PBE0-D3(BJ) predicts that gaseous Mn(SiH3)(CO)5 has a Mn-Si distance (centre to ligand) of 2.423 Å, a shortest Mn-C distance (centre to ligand) of 1.811 Å, a longest Mn-C distance (centre to ligand) of 1.829 Å, an intrinsic atomic orbital charge on the central Mn of 0.38 e and a Bader charge on the central Mn of 0.78 e.